{"compound": "W2Sr3O9", "space_group": "C2/c", "method": "HSE06 with spin-orbit coupling where it matters, over all directions", "average electron effective mass [m_0]": 1.36}
{"compound": "AlBe2AgO4", "space_group": "R-3m", "method": "r2SCAN, without spin-orbit coupling, over all directions", "average electron effective mass [m_0]": 1.40}
{"compound": "ScSbO4", "space_group": "Pnc2", "method": "r2SCAN+rVV10", "average electron effective mass [m_0]": 0.54}
{"compound": "GaInO3", "space_group": "Pna21", "method": "HSE06 with spin-orbit coupling where it matters, over all directions", "average electron effective mass [m_0]": 0.25}
{"compound": "Ti3Bi2Na2O10", "space_group": "Pc", "method": "r2SCAN+rVV10", "average electron effective mass [m_0]": 1.54}
{"compound": "SrB4O7 (strontium tetraborate)", "space_group": "Pmn21", "method": "HSE06 with spin-orbit coupling where it matters, over all directions", "average electron effective mass [m_0]": 1.29}
{"compound": "Si11C13", "space_group": "P63cm", "method": "r²SCAN", "average electron effective mass [m_0]": 0.46}
{"compound": "MgZn7O8", "space_group": "P3m1", "method": "HSE06 with spin-orbit coupling where it matters, over all directions", "average electron effective mass [m_0]": 0.27}
{"compound": "Al4Y4O11", "space_group": "P1", "method": "r2SCAN, without spin-orbit coupling, over all directions", "average electron effective mass [m_0]": 2.23}
{"compound": "Tl2GeO3", "space_group": "P-1", "system": "carriers: electrons", "method": "HSE06 with spin-orbit coupling where it matters, over all directions", "average electron effective mass [m_0]": 0.65}
{"compound": "magnetoplumbite-type strontium hexagallate", "method": "HSE06 with spin-orbit coupling where it matters, over all directions", "average electron effective mass [m_0]": 0.29}
{"compound": "Ge2SiO6", "space_group": "P42/mnm", "method": "r2SCAN, without spin-orbit coupling, over all directions", "average electron effective mass [m_0]": 0.34}
{"compound": "PdPr4O7", "space_group": "C2/m", "method": "r2SCAN+rVV10", "average electron effective mass [m_0]": 0.54}
{"compound": "Pb3O2(OH)2·H2O", "space_group": "P42/nmc", "method": "r2SCAN, over all directions", "average electron effective mass [m_0]": 0.60}
{"compound": "GaAsO4 (gallium arsenate)", "space_group": "Pnma", "method": "r2SCAN+rVV10", "average electron effective mass [m_0]": 0.36}
{"compound": "ZnCN2", "space_group": "I-42d", "method": "r²SCAN", "average electron effective mass [m_0]": 0.79}